First-principles data

With AM05, we obtain for a substitutional W impurity at the Mo site (W(Mo)) in D019 Co3Mo in P6_3/mmc, no. 194 (25% W substitution) an average DOS within approximately ±0.4 eV of the Fermi level of 0.911 states/eV per atom, a spin polarization near the Fermi level of -3.52 %, a M_tot per cell of 2.675 Bohr magnetons and a max. atomic spin moment ms of 0.279 Bohr magnetons.

Calculations on a substitutional Ga impurity at the Zn site (Ga(Zn)) in Zn2Sr in P6/mmm, no. 191 (1 in every 24 substituted) with r²SCAN yield an energy of substitution of -0.52 eV.

Calculations on a sheet of NbO2I in Pnma (2 layers) with rev-vdW-DF2 yield an electron affinity of 5.03 eV.

With r2SCAN+D3(BJ)-ATM, we obtain for InCuSrS3 in P2_1/m, no. 11 an atomic volume of 21.4 A^3/atom.

With HSE06, we obtain for the (10-10) surface of TaMoSi in P-62m (11.9 Å film) an average DOS within approximately ±0.2 eV of the Fermi level of 0.402 states/eV per atom.

Calculations on pyrite-type PdN2 with r²SCAN (remark: doubtful: the k-points may have missed a band edge, or a crossing of bands) yield a theoretical gap between the highest occupied and lowest unoccupied levels of 0.030 eV.

With PET-OMat-S (machine-learned potential), we obtain for ZnCd2BeS4 in R3m, no. 160 a compression modulus of 62 GPa.

Calculations on a neutral Te vacancy defect (Vac(Te)) (site 5 of 5) in Zn5MgSeTe5 in P3m1, no. 156 (36 atoms/cell) with PBE0-1/3 yield a theoretical width of the largest electronic gap close to EF of 3.071 eV and a theoretical gap between the highest occupied and lowest unoccupied levels of 3.071 eV.

With HSE06+D3(BJ), we obtain for a neutral Se vacancy defect (Vac(Se)) (site 7 of 7) in Ga3In5TeSe7 in P3m1, no. 156 (48-atom cell, chemical potentials of the pure elements) (remark: doubtful: it includes the strain energy of another functional's geometry) a formation energy of 3.67 eV.

With PBEsol, we obtain for Bi2LiK2RbCs2 in R3m, no. 160 a compression modulus of 11 GPa.

Calculations on a substitutional Ta impurity at the Sc site (Ta(Sc)) in Sc4C3 in I-43d, no. 220 (1 in every 16 substituted) with PBEsol (remark: doubtful) yield an energy of substitution of 0.75 eV.

With PBEsol, we obtain for the (110) surface of Ti2FePtSb2 in I-42d (6.4 Å film) an ionisation energy of 4.43 eV.

Calculations on a neutral Pt vacancy defect (Vac(Pt)) (7-fold site) in PdPt8Ca2Sr in C2/m, no. 12 (36 atoms/cell) with r²SCAN yield an average outward displacement of the defect's nearest neighbors of -0.033 angstrom and a largest displacement magnitude among host-lattice atoms of 0.135 angstrom.

With PBEsol, we obtain for a neutral Si-on-Rh antisite (next to 6 Rh, 2 Si and 4 Ti) in Ti2Rh5Si in Pbam (32-atom cell) an average DOS within approximately ±0.4 eV of the Fermi level of 0.394 states/eV per atom.

Calculations on CdSnO3 in Pnma with LDA (remark: doubtful: it includes the strain energy of another functional's geometry) yield a formation energy per atom of -1.58 eV atom⁻¹.

With PBEsol, we obtain for a Sn5Ag(100) slab in Cmmm, no. 65 (slab thickness = 10.0 Å) (remark: doubtful) an average DOS within approximately ±0.2 eV of the Fermi level of 0.461 states/eV per atom.

Calculations on an InMgCa(100) slab in P4/nmm, no. 129 (slab thickness = 13.4 Å) with rVV10 (remark: doubtful: it includes the strain energy of another functional's geometry) yield a surface energy per unit area of 0.80 J/m2.

With PBEsol+DMFT, we obtain for a substitutional Ti impurity at the Ge site (Ti(Ge)) in post-perovskite MgGeO3 in Cmcm, no. 63 (1 in every 6 substituted) a max. long-lived d moment (PM state) of 0.000 Bohr magnetons and a maximum equal-time d-shell moment of 1.158 Bohr magnetons.

Calculations on a RuTa8(110) slab in I4/mmm, no. 139 (slab thickness = 13.8 Å) with rev-vdW-DF2 (remark: doubtful: it includes the strain energy of another functional's geometry) yield a surface energy per unit area of 2.83 J/m2.

With MACE-MPA-0 (machine-learned potential), we obtain for a neutral Co vacancy defect (Vac(Co)) (next to 6 Co, 2 Fe, 2 Mn and 2 Pt) in PtCo3Fe3Mn in P4mm, no. 99 (32-atom cell, chemical potentials of the pure elements) (remark: not the ground state) a formation energy of 1.54 eV.

Calculations on Pb7BaSi4O16 in Pm, no. 6 with r²SCAN yield a directional harmonic mean hole mass ⟨1/mh*⟩⁻¹ of 1.829 m_e.

Calculations on PrCsS2 in P6_3/mmc, no. 194 with r²SCAN yield an average DOS within approximately ±0.4 eV of the Fermi level of 0.669 states/eV per atom, a spin polarization near the Fermi level of 100 % and a max. atomic spin moment ms of 1.917 Bohr magnetons.

With HISS, we obtain for a BiInS2(010) slab in C2/m, no. 12 (slab thickness = 9.3 Å) a theoretical Eg (direct) of 0.455 eV.

With r²SCAN, we obtain for a neutral O vacancy defect (Vac(O)) in a sheet of Pb2CaO2Cl2 (35 atoms/cell) an ionisation energy of 4.78 eV.